Calculated properties

Formula	Symmetry	Theory	Hole mass (harmonic mean over directions) [m_e]
LaBS<sub>3</sub>	No. 12	PBEsol	0.639